Computed values

the gas-phase reaction As(OEt)3 + HF → AsF(OEt)2 + EtOH was studied in CCSD(T)//PBE0-D3(BJ) (remark: not checked against measurements; the barrier from the reactants' complex may be much higher), where its one-step activation enthalpy at 298 K relative to the separated reactants equals 57.6 kJ/mol. the gas-phase reaction Hf(MeCp)Br3 → Hf(MeCp)Br2 + Br was studied in a collision-limit estimate on ωB97M(2)//PBE0-D3(BJ) (remark: not checked against measurements), where its log₁₀ of the upper-bound high-pressure-limit rate coefficient in s⁻¹ at 200 °C equals -29.4, its log₁₀ of the upper-bound high-pressure-limit rate coefficient in s⁻¹ at 300 °C equals -21.3 and its log₁₀ of the upper-bound high-pressure-limit rate coefficient in s⁻¹ at 400 °C equals -15.6.